amorphous oxide of Ga and Zn in the atomic ratio 5:1, Ga atom (bonded to 4 O; 2.63 Å from the defect) at interstitial H (charge -1; as a hydroxyl; nearest metals Ga at 2.4 Å, Ga at 2.5 Å, Ga at 2.6 Å, Ga at 3.1 Å and Ga at 3.2 Å); HSE06 on r²SCAN geometries (remark: such values missed their lab check; a learned potential made the glass; metals trap two of the electrons; includes a lasting rearrangement of the glass); ⁷¹Ga quadrupole coupling C_Q (eQV_zz/h): 18.9 MHz
amorphous oxide of Ga and Zn in the atomic ratio 2:1, Ga atom (bonded to 5 O; to 4 O without the defect; 3.62 Å from the defect) at an O vacancy (charge +2; the missing O was bonded to 2 Ga and 1 Zn; nearest metals Ga at 1.9 Å, Ga at 2.0 Å, Zn at 2.0 Å, Zn at 3.2 Å and Ga at 3.3 Å); DFT-r2SCAN (remark: such values missed their lab check; a learned potential made the glass; includes a lasting rearrangement of the glass); ⁷¹Ga quadrupole coupling C_Q (eQV_zz/h): 12.8 MHz; EFG asymmetry parameter η: 0.81
amorphous In-Ga-Zn oxide (In:Ga:Zn = 1:2:1), Ga atom (bonded to 4 O; 2.78 Å from the defect) at an O vacancy holding two H (charge +2; as one H on metal and a hydroxyl; the missing O was bonded to 2 Ga and 1 Zn; nearest metals Ga at 1.6 Å, Zn at 2.7 Å, Ga at 2.8 Å, Ga at 2.8 Å and Ga at 3.1 Å); HSE06 on r²SCAN geometries (remark: such values missed their lab check; a learned potential made the glass); ⁷¹Ga quadrupole coupling C_Q (eQV_zz/h): -10.5 MHz
amorphous Ga2O3, Ga atom (bonded to 4 O; 4.00 Å from the defect) at an O vacancy (charge 0; the missing O was bonded to 3 Ga; nearest metals Ga at 1.5 Å, Ga at 1.6 Å, Ga at 2.1 Å, Ga at 3.2 Å and Ga at 3.4 Å); DFT-r2SCAN (remark: such values missed their lab check; a learned potential made the glass); ⁷¹Ga quadrupole coupling C_Q (eQV_zz/h): -18.6 MHz; EFG asymmetry parameter η: 0.43
amorphous 4:1:1 indium-gallium-zinc oxide, Ga atom (bonded to 4 O at 1.82 to 1.88 Å), non-defective cell, melt-quench realization 5; HSE06 on r²SCAN geometries (remark: such values missed their lab check; a learned potential made the glass); ⁷¹Ga quadrupole coupling C_Q (eQV_zz/h): 15.5 MHz
amorphous oxide of Ga and Zn in the atomic ratio 1:1, Ga atom (bonded to 5 O; 2.83 Å from the defect) at an O vacancy with one H 4.0 Å away (charge -1; as H on metal; the missing O was bonded to 2 Ga and 2 Zn; the metals nearest to the vacant site are Ga at 1.3 Å, Zn at 1.8 Å, Zn at 2.1 Å, Zn at 3.2 Å and Zn at 3.4 Å); DFT-r2SCAN (remark: such values missed their lab check; a learned potential made the glass; metals trap two of the electrons); ⁷¹Ga quadrupole coupling C_Q (eQV_zz/h): -21.6 MHz; EFG asymmetry parameter η: 0.30
InGaZnO4 (amorphous), Ga atom (bonded to 5 O; 3.87 Å from the defect) at an O vacancy holding one H (charge -1; as H on metal; the missing O was bonded to 3 In; nearest metals In at 1.7 Å, In at 1.8 Å, In at 2.2 Å, Zn at 3.1 Å and In at 3.2 Å); LAK on r²SCAN geometries (remark: such values missed their lab check; a learned potential made the glass; it may ionize in a larger cell; metals trap two of the electrons, and in HSE06 such forms are almost never as stable as charge +1); ⁷¹Ga quadrupole coupling C_Q (eQV_zz/h): -27.7 MHz
amorphous In-Ga-Zn oxide (In:Ga:Zn = 3:2:1), Ga atom (bonded to 4 O; 3.77 Å from the defect) at interstitial H (charge -1; as a hydroxyl; nearest metals Ga at 2.6 Å, In at 2.7 Å, In at 2.8 Å, In at 3.0 Å and In at 3.4 Å); HSE06 on r²SCAN geometries (remark: such values missed their lab check; a learned potential made the glass; it may ionize in a larger cell; metals trap two of the electrons, and in HSE06 such forms are almost never as stable as charge +1); ⁷¹Ga quadrupole coupling C_Q (eQV_zz/h): 15.8 MHz
amorphous In-Ga-Zn oxide (In:Ga:Zn = 2:1:2), Ga atom (bonded to 5 O; 3.85 Å from the defect) at an O vacancy holding one H (charge +1; as H on metal; the missing O was bonded to 1 Ga and 3 Zn; nearest metals Zn at 2.0 Å, Zn at 2.2 Å, Ga at 2.3 Å, Zn at 2.7 Å and Zn at 3.3 Å); LAK on r²SCAN geometries (remark: such values missed their lab check; a learned potential made the glass); ⁷¹Ga quadrupole coupling C_Q (eQV_zz/h): -13.8 MHz
amorphous 2:3:1 indium-gallium-zinc oxide, Ga atom (bonded to 4 O at 1.84 to 1.90 Å), non-defective cell, melt-quench realization 7; HSE06 on r²SCAN geometries (remark: such values missed their lab check; a learned potential made the glass); ⁷¹Ga quadrupole coupling C_Q (eQV_zz/h): -17.8 MHz
amorphous 1:4:1 indium-gallium-zinc oxide, Ga atom (bonded to 5 O; 3.32 Å from the defect) at an O vacancy (charge +2; the missing O was bonded to 1 In, 2 Ga and 1 Zn; nearest metals In at 2.4 Å, Ga at 2.5 Å, Zn at 2.7 Å, Ga at 2.8 Å and Zn at 3.2 Å); HSE06 on r²SCAN geometries (remark: such values missed their lab check; a learned potential made the glass; includes a lasting rearrangement of the glass); ⁷¹Ga quadrupole coupling C_Q (eQV_zz/h): -13.6 MHz
amorphous 10:1:1 indium-gallium-zinc oxide, Ga atom (bonded to 4 O at 1.84 to 1.91 Å), non-defective cell, melt-quench realization 7; HSE06 on r²SCAN geometries (remark: such values missed their lab check; a learned potential made the glass; the sign means little, as η is near 1); ⁷¹Ga quadrupole coupling C_Q (eQV_zz/h): -13.4 MHz
amorphous oxide of In and Ga in the atomic ratio 1:5, Ga atom (bonded to 5 O; 3.25 Å from the defect) at interstitial H (charge -1; as H on metal; nearest metals Ga at 1.6 Å, In at 2.3 Å, Ga at 3.0 Å, In at 3.1 Å and Ga at 3.2 Å); DFT-r2SCAN (remark: such values missed their lab check; a learned potential made the glass; usually not the lowest form at this charge; the sign means little, as η is near 1); ⁷¹Ga quadrupole coupling C_Q (eQV_zz/h): -8.0 MHz; EFG asymmetry parameter η: 0.93
amorphous In-Ga-Zn oxide (In:Ga:Zn = 5:1:6), Ga atom (bonded to 4 O; 2.41 Å from the defect) at an O vacancy (charge +2; the missing O was bonded to 1 In, 1 Ga and 2 Zn; nearest metals Zn at 1.9 Å, Zn at 2.2 Å, Ga at 2.4 Å, In at 2.6 Å and Zn at 3.1 Å); LAK on r²SCAN geometries (remark: such values missed their lab check; a learned potential made the glass); ⁷¹Ga quadrupole coupling C_Q (eQV_zz/h): 11.8 MHz
amorphous oxide of In and Ga in the atomic ratio 2:1, Ga atom (bonded to 5 O; 3.88 Å from the defect) at an O vacancy (charge +2; the missing O was bonded to 4 In; nearest metals In at 2.2 Å, In at 2.4 Å, In at 2.6 Å, In at 2.7 Å and In at 3.5 Å); LAK on r²SCAN geometries (remark: such values missed their lab check; a learned potential made the glass); ⁷¹Ga quadrupole coupling C_Q (eQV_zz/h): 6.3 MHz
amorphous 1:3:2 indium-gallium-zinc oxide, Ga atom (bonded to 4 O; 3.24 Å from the defect) at an O vacancy with one H 2.1 Å away (charge -1; as H on metal; the missing O was bonded to 1 In, 1 Ga and 1 Zn; the metals nearest to the vacant site are Zn at 1.5 Å, Ga at 1.6 Å, In at 2.4 Å, Ga at 3.1 Å and Zn at 3.3 Å); HSE06 on r²SCAN geometries (remark: such values missed their lab check; a learned potential made the glass; the structure isn't a minimum in HSE06; metals trap two of the electrons, and in HSE06 such forms are almost never as stable as charge +1); ⁷¹Ga quadrupole coupling C_Q (eQV_zz/h): -20.7 MHz